Computed values

According to r²SCAN+rVV10, amorphous 26.6In₂O₃–34.2SnO₂–22.8GeO₂–16.5SiO₂ (mol%) (remark: a learned potential made the glass) has a Cahill-Pohl minimum thermal conductivity at 300 K of 0.93 W/(m K), a Cahill-Pohl minimum thermal conductivity at high temperature of 1.0 W/(m K), a longitudinal speed of sound of 5.07 km/s and a transverse speed of sound of 2.56 km/s.

At the r²SCAN+rVV10 level, a-Si₀.₈₃La₀.₁Al₀.₀₇O₀.₅₅₅N₀.₉₀₆ (remark: a learned potential made the glass) shows a Cahill-Pohl minimum thermal conductivity at 300 K of 1.3 W/(m K), a Cahill-Pohl minimum thermal conductivity at high temperature of 1.7 W/(m K), a longitudinal speed of sound of 7.72 km/s and a transverse speed of sound of 4.40 km/s.

At the r²SCAN+rVV10 level, amorphous Sb34Ge5Se56S5 (remark: a learned potential made the glass; its conductivities tend to be high) shows a Cahill-Pohl minimum thermal conductivity at 300 K of 0.26 W/(m K), a Cahill-Pohl minimum thermal conductivity at high temperature of 0.26 W/(m K), a longitudinal speed of sound of 2.25 km/s and a transverse speed of sound of 1.18 km/s.

According to r²SCAN+rVV10, a-Ge₁₃P₁₀S₄₀Te₃₇ (remark: a learned potential made the glass; the alloy has partly unmixed; its conductivities tend to be high) has a Cahill-Pohl minimum thermal conductivity at 300 K of 0.29 W/(m K), a Cahill-Pohl minimum thermal conductivity at high temperature of 0.29 W/(m K), a longitudinal speed of sound of 2.43 km/s and a transverse speed of sound of 1.34 km/s.